Computed values

Formula	Case	Functional	Remark	¹⁷O NMR quadrupolar coupling parameter C_Q [MHz]
non-crystalline InGaZnO4 formed by cooling at 3 kelvin per picosecond	O atom (bonded to 3 In and 1 Zn at 2.05 to 2.23 Å), defect-free, quenched sample 4	LAK on r2SCAN geometries	such values missed their lab check; a learned potential made the glass	2.08